Simulation summary

[Boltzmann equation in the hybrid HSE06, with Cr's mass set to 27] Cr2SiO5 [P-1, no. 2], temperature: 600, mass of: Cr, mass: 27.0: phonon ⟨Γ/ω⟩ at 600 K (HSE06, BTE, modified mass for one element) = 1.19 %, relative coherence contribution to the lattice thermal conductivity at 600 K (BTE, HSE06, mass of one element modified) = 6.71 %, relative contribution of four-phonon processes to the scattering of heat-carrying modes at 600 K, from the HSE06 Boltzmann transport equation with the atomic mass of one element modified = 4.0 %, 50% heat accumulation mean free path Λ_50 at 600 K from the Boltzmann transport equation (HSE06, mass substitution on one element) = 49.5 nm